{"compound": "amorphous InGaZnO4", "system": "Zn atom (bonded to 4 O at 1.94 to 2.05 Å), defect-free, quenched sample 1", "method": "LAK on r²SCAN geometries", "remark": "such values missed their lab check; a learned potential made the glass", "quadrupole coupling C_Q of ⁶⁷Zn [MHz]": -17.6}